bilayer of a-Al2O3 on top of a-InGaZn4O7, Zn atom (bonded to 4 O at 1.92 to 2.02 Å; 4.3 Å from the defect's centre; 5.1 Å into the amorphous InGaZn4O7 from the interface) at N on O's site with added H (charge +3; spin moment 1 μB; 5.8 Å into the amorphous InGaZn4O7 from the interface) in a stack; PBEsol ΔSCF on HSE06 geometries (remark: atoms' shifts narrowly missed their lab check; one small model of the interface; includes a wider rearrangement of the stack; atoms move off their sites); initial-state part of the Zn 2p shift (relative to the same atom without the defect): 0.94 eV; final-state (screening) part of the Zn 2p shift (relative to the same atom without the defect): -0.16 eV